Task: estimate the r²SCAN result for monoclinic In4Ni5Sn (Cm).
Answer: average Ni-site bond length (first coordination sphere) 2.696 Å

Task: estimate the GGA-PBE result for Ni4HCl (P2/m).
Answer: average Ni-site bond length (first coordination sphere) 2.352 Å